Computed values

DD-RSH-CAM run on cubic diindium trioxide, indium-site magnesium, Wyckoff 24d, CN = 6 (O), d_avg = 2.19 Å finished: Mg–O nearest-neighbour bond length for charge +2 = 2.05 Å, off-center displacement of Mg (charge state +2) = 0.22 Å, Mg–O nearest-neighbour bond length for charge +1 = 2.07 Å, off-center displacement of Mg (charge state +1) = 0.22 Å